Simulation summary

PET-MAD (a learned potential) gives the Cl-doped Ir Σ7(123) grain boundary (small-volume substitutional site) a per-defect segregation energy of -1.51 eV and an excess volume per unit area of 0.937 Å.
PET-MAD (a learned potential) gives a (10-11) GB in Ru with O occupying interstitial sites 2 and 3 and substituting for Ru at the compressed site (4× supercell) a per-defect segregation energy of -0.841 eV, a grain boundary excess energy of -0.368 J/m^2 and an excess volume per unit area of 0.453 Å.